Simulation summary

elementary step AlCl3* → AlCl2* + Cl* on the Al-terminated (100) surface of RuAl at a preadsorbed Al coverage of 14.9 nm⁻², slab area 1.07 × 10⁻¹⁴ cm² per cell by rev-vdW-DF2 (remark: this method missed its lab check on clean surfaces' barriers; the layer is metastable) => activation barrier from the adsorbed reactant 0.33 eV, energy of the transition state relative to the gas-phase reactant -1.19 eV
the reaction H2O* → OH* + H* on Rh(211) precovered with 1.7 (EtCp) per nm², 1.78 nm² cell by RPBE//rev-vdW-DF2 (remark: any barrier to entering the layer is left out) => energy of the transition state relative to the gas-phase reactant 0.77 eV
NTa<sub>2</sub> (P-31m), sulfur hopping between interstitial positions, at rest S takes a site of N and pushes that atom out by r2SCAN (remark: not checked against measurements; the lowest interstitial has a host atom off its site, which may take a high barrier to reach; in the undisturbed crystal it would dissolve less, bind to vacancies more strongly and perhaps move faster; reaching this path from the most stable site may cost more) => migration barrier for diffusion in three dimensions (without zero-point energy) 3.11 eV, migration barrier for diffusion in three dimensions (with zero-point energy) 3.09 eV
amorphous HfO<sub>2</sub> surface at a coverage of 6.7 OH per nm², C atom (bonded to 2 H, N and C; one of 2 alike) of intact adsorbed HNEt2, coverage 0.84 per nm² by PBEsol ΔSCF on r²SCAN+rVV10 geometries (remark: its lab check passed, but had no case like this; one small patch, and a learned potential made the glass) => core-level C 1s binding energy (from the vacuum level of the adsorbate-free surface, calibrated to one measured line) 290.29 eV
O vacancy with added NH near the interface of orthorhombic Hf<sub>0.5</sub>Zr<sub>0.5</sub>O<sub>2</sub>(100) on amorphous Al<sub>2</sub>O<sub>3</sub>, 0.0 Å into the amorphous Al2O3 from interface 1 by r2SCAN (remark: one site in one model; this method missed its lab check) => N-H bond length (charge state 0) 1.026 Å, harmonic N-H stretch wavenumber (charge state 0) 3266 cm-1, anharmonic N-H stretch wavenumber (charge state 0) 3053 cm-1, harmonic N-D stretch wavenumber (charge state 0) 2386 cm-1, anharmonic N-D stretch wavenumber (charge state 0) 2273 cm-1
Si, selenium-fluorine pair (Se<sub>Si</sub>–F<sub>i</sub>), charge 0, spin 1/2, about Cs symmetry, nucleus: Si with 4 Si at 2.36 Å, 4.46 Å from the atom with the most spin, mean of 6 alike by HSE06 (remark: probably depends on the cell's size; sensitive to the k-mesh) => net spin on the atom (in its Voronoi cell) 0.002 electrons, net s spin on the atom (in its PAW sphere) 0.002 electrons
Si<sub>2</sub>Ti (Cmcm), free-standing 1.07 nm thick (001) film, 6 atomic layers by PBEsol on rescaled r²SCAN geometries (remark: not checked against measurements) => excess energy over the bulk crystal (0 K) 0.300 eV/atom, excess energy per nominal surface area (0 K) 1.83 J/m²
amorphous InGaZnO4, O atom (bonded to 3 Ga; 3.51 Å from the defect) at an O vacancy holding one H (charge -1; as H on metal; the missing O was bonded to 3 In; nearest metals In at 1.7 Å, In at 1.8 Å, In at 2.2 Å, Zn at 3.1 Å and In at 3.2 Å) by r2SCAN (remark: not checked against measurements; a learned potential made the glass; it may ionize in a larger cell; metals trap two of the electrons, and in HSE06 such forms are almost never as stable as charge +1; without the cell's charged background, about 0.2 eV higher per unit of positive charge; with the core hole its sign may differ) => initial-state O 1s binding-energy shift (relative to its element's mean in the defect-free film) 0.08 eV, initial-state O 1s binding-energy shift (relative to the same atom without the defect) 0.03 eV
(10-10) 180° domain wall in R3c LiTaO<sub>3</sub>, the X wall, at +1% biaxial strain across the polar axis by HSE06 on r²SCAN+rVV10 geometries (remark: not checked against measurements; the cell's two walls differ) => barrier for the whole wall to move one step 8.8 mJ/m²
first intermediate in the aqueous cleavage of the Si-N bond of Si(NHSiH3)(OH)2-NHSiH3 (a cluster model of silicon nitride) by F⁻ with NH4⁺, 3 further explicit waters, etchant at 1 mol/L, its parts already together, associative path; at this point: adduct by ωB97M-V/SMD//B3LYP-D4 => Si-N Wiberg bond order (bond to the leaving group) 0.75, intrinsic atomic orbital charge on the central Si 1.80 e, intrinsic atomic orbital charge on the leaving N -1.18 e, Si-F Wiberg bond order (new bond) 0.38
reaction Ru(tmm)(CO)3* → Ru(tmm)(CO)2* + CO* on Ru(0001) precovered with 7.5 CO per nm², 1.59 nm² cell, tmm: trimethylenemethane by RPBE//rev-vdW-DF2 (remark: an earlier saddle may be higher; the reactant is unbound in this method, so this means little) => activation barrier from the adsorbed reactant 0.09 eV
the reaction NiCp(NO)(g) + 1/3 Si3H8(g) → NiSi(s) + 2/3 CpH(g) + 1/6 CH2CHCCH(g) + CO(g) + NH3(g) by optB88-vdW//rev-vdW-DF2 (remark: this method missed its lab check, putting depositions too far uphill) => electronic reaction energy -2.48 eV, reaction free energy with each gas at 1 bar (200 °C) -3.39 eV, reaction free energy with each gas at 1 bar (300 °C) -3.61 eV, reaction free energy with each gas at 1 bar (400 °C) -3.82 eV
tetrakis(dimethylamino)tin on bare nickel (111), coverage 1.20 per nm², intact by rev-vdW-DF2 (remark: the same calculation in r2SCAN+rVV10 missed its lab check) => adsorption energy (negative if bound) -3.06 eV
solid Fe2(C2H4OSe2)(CO)6 (C2H4OSe2 has SMILES [Se-]COC[Se-]), molecular crystal, space group P21, 2 formula units per primitive cell, an ordered model of a disordered crystal by rev-vdW-DF2 => density 2.409 g/cm³, lattice constant along the unique axis 13.265 Å, lowest optical phonon wavenumber at Γ 22 cm-1
hydroxylated wurtzite ZnO(10-10) with 3.0 singly coordinated (terminal) OH, 3.0 bridging OH and 3.0 H<sub>2</sub>O per nm², reaction O-H* + AlMe3 → O-AlMe2* + CH4 (first ligand exchange), 1.34 nm² cell by RPBE//r²SCAN+rVV10 (remark: r2SCAN+rVV10 missed its lab check on barriers) => activation barrier (from the adsorbed state) 0.37 eV, transition-state energy (relative to the separated reactants) 0.03 eV, reverse barrier (from the adsorbed products) 2.21 eV
amorphous In-Ga-Zn oxide (In:Ga:Zn = 10:1:1), O atom (of those within 4 Å) whose 1s level changes most at an O vacancy (charge +2) by r²SCAN with half a core hole (remark: such values missed their lab check; a learned potential made the glass; some sites aren't minima in HSE06; some sites include a lasting rearrangement of the glass) => shift of the onset of the O K-edge absorption (relative to the same atom without the defect, highest of 33 sites) 0.28 eV, scatter (1σ) of the shift of the onset of the O K-edge absorption (over 33 sites) 0.37 eV, shift of the onset of the O K-edge absorption (relative to the same atom without the defect, mean over the 3 sites where it's bonded to 2 In, 1 Ga and 1 Zn) -0.21 eV, shift of the onset of the O K-edge absorption (relative to the same atom without the defect, mean over the 6 sites where it's bonded to 3 In) -0.29 eV, shift of the onset of the O K-edge absorption (relative to the same atom without the defect, mean over the 8 sites where it's bonded to 3 In and 1 Zn) -0.18 eV, shift of the onset of the O K-edge absorption (relative to the same atom without the defect, mean over the 10 sites where it's bonded to 4 In) -0.15 eV
(0001)-oriented α-Al<sub>2</sub>O<sub>3</sub> with a hydroxylated surface (15.3 bridging OH sites/nm²), band of the O-H stretch of hydrogen-bonded OH bonded to two Al (one mode per cell) at the reacting site after the step O-H* + HfCl4 → O-HfCl3* + HCl, 1.4 nm² cell by r²SCAN+rVV10 (remark: not checked against measurements; the product may have lower forms) => infrared intensity (per cell, field normal to the surface) 68 km/mol
Mo(110) + 0.5 ML O (3-fold hollow, 2×1), one impact of a neutral 35 eV Ar atom, incident along the normal, aimed at a point 0.1 Å from the highest Mo atom, on a line that passes 1.77 Å from O 1.1 Å above the top and 1.78 Å from O 1.1 Å above the top, slab at 0 K, at the moment of the greatest force on the projectile by RPBE on r²SCAN geometries (remark: not checked against measurements; one trajectory, not a mean) => potential energy (relative to the slab at rest and the projectile far away) 24.77 eV
SiCl<sub>4</sub>(ads) → SiCl<sub>3</sub>(ads) + Cl(ads) on Si-terminated RhSi(011), MnP structure with axes b < a < c, at an Rh precoverage of 20.2 nm⁻², 1.58 nm² cell by harmonic transition-state theory on RPBE//rev-vdW-DF2 (remark: the saddle is mainly another motion than the bond's breaking; may be too fast, as any rise to the separated fragments isn't counted; the reactant is unbound in this method, so this means little) => log10 of the forward rate constant in s⁻¹ (200 °C) 8.5, log10 of the forward rate constant in s⁻¹ (300 °C) 9.2, log10 of the forward rate constant in s⁻¹ (400 °C) 9.7
substitutional As on the Ga site near the As-terminated GaAs(001) surface covered with Al<sub>2</sub>O<sub>3</sub>, 8.1 Å into the GaAs from interface 2, the lower As-terminated (001) face of GaAs against Al2O3, at a site bonded to 4 As by HISS (remark: one site in one model; the same calculation in HSE06 missed its lab check) => transition level above valence band of GaAs (+2/+1) 0.52 eV, transition level above valence band of GaAs (+1/0) 0.90 eV
AsGa, iridium at an interstitial site (Ir<sub>i</sub>), charge +2, spin 1/2, about Cs symmetry, nucleus: Ga with 4 As at 2.44 to 2.47 Å, 4.1 Å from the atom with the most spin, mean of 2 alike by r²SCAN on HSE06 geometries (remark: the isotropic part lacks core polarization; in a test radical the isotropic part was over 25% off the all-electron value) => isotropic ⁶⁹Ga hyperfine coupling a 90.1 MHz, axial ⁶⁹Ga hyperfine coupling b (A∥ = a + 2b) 7.76 MHz
rhombohedral AlLaO<sub>3</sub> (R-3c), lanthanum-site vacancy (VLa), net spin 1 μB at charge -2 and 0 μB at charge -3 by r2SCAN (remark: depends on the cell's size; such values missed their lab check) => emission width at 0 K (electron capture at charge -2) 0.38 eV
Nb (Im-3m), free-standing 1.17 nm thick (110) film, 5 atomic layers, with 6.4 F atoms/nm² adsorbed in an ordered layer on the top face, 300 K, current along [001] by r2SCAN (remark: not checked against measurements) => ballistic conductance per width 21.4 G₀/nm, ballistic conductance per cross-sectional area 1.41 ×10¹⁵ S/m², ratio to the bulk's ballistic conductance per area 0.740, ratio to the bulk's conductivity (at the same constant relaxation time) 0.612, ratio to the clean film's ballistic conductance (along the same crystal direction) 0.857
NW<sub>2</sub> (I4<sub>1</sub>/amd), free-standing 0.38 nm thick (101) film, 6 atomic layers, both faces W-terminated and cut 0.94 Å above the next N/W layer by RPBE on rescaled r²SCAN geometries (remark: not checked against measurements) => excess energy over the bulk crystal (0 K) 1.159 eV/atom, excess energy per nominal surface area (0 K) 2.85 J/m²
amorphous 2:1:2 indium-gallium-zinc oxide, O atom (bonded to 2 In and 2 Zn; 3.43 Å from the defect) at an O vacancy with one H 2.9 Å away (charge -1; as H on metal; the missing O was bonded to 2 Ga and 1 Zn; the metals nearest to the vacant site are In at 2.1 Å, In at 2.1 Å, Zn at 2.2 Å, Zn at 3.3 Å and Ga at 3.4 Å) by r2SCAN (remark: such values missed their lab check; a learned potential made the glass; it may ionize in a larger cell; metals trap two of the electrons, and in HSE06 such forms are almost never as stable as charge +1; includes a lasting rearrangement of the glass) => quadrupole coupling C_Q of ¹⁷O -2.46 MHz, field-gradient asymmetry η 0.24
a shorted capacitor of wurtzite Zn0.67Mg0.33O (0001) between Ir-ended IrAl(001) electrodes, 8 cation planes thick, ordered alloy with zigzag chains of the rarer cation, CsCl-type IrAl strained to fit the film, abrupt single-domain model by LDA on r²SCAN+rVV10 geometries (remark: the same calculation in HSE06 missed its lab check; the electrode is strained by up to 6.2%; a band edge is near the Fermi level in r2SCAN+rVV10, so carriers may spill into the film) => electron barrier (interface that the polarization points away from) -0.26 eV, electron barrier (interface that the polarization points toward) 0.46 eV, hole barrier (interface that the polarization points away from) 1.91 eV, hole barrier (interface that the polarization points toward) 1.19 eV
amorphous Ga-Zn-O with Ga:Zn = 1:2, O atom (bonded to 1 Ga and 3 Zn; 3.61 Å from the defect) at interstitial H (charge +1; as a hydroxyl; nearest metals Zn at 2.3 Å, Zn at 2.4 Å, Ga at 2.5 Å, Zn at 2.5 Å and Zn at 2.5 Å) by HSE06 on r²SCAN geometries (remark: such values missed their lab check; a learned potential made the glass; the sign means little, as η is near 1) => quadrupole coupling C_Q of ¹⁷O -3.70 MHz
gas-phase dissociation WOCl4(py)⁻ → WOCl3(py) + Cl⁻, py: pyridine by ωB97M-V//ωB97X-D3(BJ) (remark: not checked against measurements; far from the other functionals) => dissociation energy at 0 K 2.12 eV
a-ZrO<sub>2</sub>, reaction Zr-O + H2S → Zr-SH + H-O of one molecule with one Zr-O bond, at one 2.23 Å bond picked for a low transition state, with the attacked Zr bonded to 6 O, and the leaving O to 4 Zr at angles of 96°, 100° and 121° to the bond by PBE0-D3(BJ) on r²SCAN+rVV10 geometries (remark: barely checked against measurements; a learned potential made the glass; other bonds change too; probably about 0.2 eV too low, to judge by coupled cluster on molecules; the search is unsure in glasses with a metal; includes the molecule's move from another atom, where it may react more easily; the attacked bond doesn't fully break) => activation barrier (from the molecule's lowest state beside the bond) 0.24 eV
a free-standing (001) film of 6 cation layers cut from monoclinic (P21/c) ZrO2, 2×1 cell, bare, doped with 2 La for Zr and 1 O vacancy per 54 Å² cell, dopants in the outermost cation layer by r²SCAN on r²SCAN+rVV10 geometries (remark: not checked against measurements; includes a lasting rearrangement of the host) => solution energy (taking up hexagonal La2O3 and giving off monoclinic ZrO2) -0.645 eV per La, change on doping in the vacuum-level step (face near the dopants minus far face) -2.12 eV
In dangling-bond defect (two In–As back bonds, one In–O) in the interfacial region of Al<sub>2</sub>O<sub>3</sub> on In-terminated InAs(001), 0.5 Å into the InAs from interface 2, the lower cation-terminated (001) face of InAs against Al2O3 by HSE06 (remark: one site in one model; one charge is only metastable; this method failed its lab check on Si and SiC) => transition level above valence band of InAs (0/-1) 1.31 eV
clean InP(110), reaction Al(CH3)3(g) → Al(CH3)2* + CH3* (dissociative adsorption; Al(CH3)2 goes to the P atom and CH3 to the In atom) at two top atoms that face each other across a trough (bare In and bare P), 1.47 nm² cell by r²SCAN+rVV10 (remark: not checked against measurements) => adsorption energy before reaction (negative if bound) -1.45 eV